DFT results

C10H22MgN4O16P4 (P-1) by r²SCAN+D3(BJ) -> hole eff. mass (directional harmonic avg.) 4.186 m₀
TcAgF6 (R-3, No. 148) by OFR2 -> D(E) averaged from about 0.2 eV below to about 0.2 eV above E_F 1.690 states/eV per atom
Ta3Pt4Cu (Pmmm) by PBEsol -> density 18.77 g/cm^3, avg. NN distance r_NN 2.762 Å, unit-cell parameter a 3.920 Å, unit-cell parameter b 4.000 Å, c-axis lattice parameter 7.827 Å, mean first-shell distance at the Pt site 2.922 Å
Zr3Hf2TiGe2P (Amm2, No. 38), Amm2 order with 33% unlike pairs by PBEsol -> D(E) averaged from about 0.4 eV below to about 0.4 eV above E_F 0.460 states/eV per atom, relative energy taking the Amm2 atomic ordering with 67% unlike-species pairs as zero 4.082 meV atom⁻¹
CoAu2SnIn (P3m1, No. 156) by OFR2 -> D(E) averaged from about 0.2 eV below to about 0.2 eV above E_F 0.643 states/eV per atom, spin polarization P close to the Fermi level -54.09 %, largest atomic spin magnetic moment 1.157 Bohr magnetons
Sr2NiAg (P6_3/mmc, No. 194) by HSE06 -> enthalpy of formation -0.05 eV/atom
CrRh3 (Pm-3m, No. 221), +3.6% uniaxial strain along [111] by WC -> D(E) averaged from about 0.2 eV below to about 0.2 eV above E_F 1.044 states/eV per atom, Fermi velocity averaged over the Fermi surface 4.499 10⁵ m/s, spin polarization P close to the Fermi level 34.84 %, largest atomic spin magnetic moment 1.867 Bohr magnetons
Co4Pt5Cd (P4/mmm, No. 123) by LDA -> bulk modulus B_0 252 GPa
FeNi8Ag2 (C2/m, No. 12) by PBEsol+DMFT -> long-time d-shell moment in the paramagnet (maximum over sites) 2.525 Bohr magnetons, largest equal-time local magnetic moment of any d shell 2.753 Bohr magnetons
Pb3ZrTi2O9 (Pm) by revTPSS -> calculated smallest direct gap 2.323 eV
Fe4IrCuGe2 (P-4m2) by PBEsol+SOC -> D(E) averaged from about 0.2 eV below to about 0.2 eV above E_F 0.768 states/eV per atom, largest atomic spin magnetic moment 2.326 Bohr magnetons, max. abs. orbital moment on a single atom 0.118 Bohr magnetons
Nb2Si3C5 (I-4m2, No. 119), -1.2% biaxial strain in the (001) plane by r²SCAN -> (001) out-of-plane strain 1.023 %